Simulation summary

* C15 TiCr2, Na_{Ti} defect, on 1 of 8 sublattice sites: LDA near-Fermi-level density of states (DOS, window half-width ≈ 0.4 eV) 0.941 states/eV per atom
* rhombohedral Zr6TiC7 (space group R-3m, #166), neutral V_{Zr} defect (site 1 of 3), 42-atom supercell: HSE06 near-Fermi-level density of states (DOS, window half-width ≈ 0.4 eV) 0.211 states/eV per atom
* orthorhombic LaIrZn (space group Imma, #74): LDA near-Fermi-level density of states (DOS, window half-width ≈ 0.4 eV) 0.666 states/eV per atom
* NbWCo4 (space group P-3m1), Fe substituting for Co (site 1 of 3), 1 in 24: HSE06 near-Fermi-level density of states (DOS, window half-width ≈ 0.4 eV) 0.401 states/eV per atom, degree of spin polarisation around EF 13.48 %, total spin magnetic moment of the cell 54.13 μB, maximum local spin moment 3.336 μB